LaScGa2O6 (lanthanum scandium gallium oxide) [P4/mmm]
functional: SevenNet-0 (machine-learned potential)
mean atomic volume: 11.4 Å^3/atom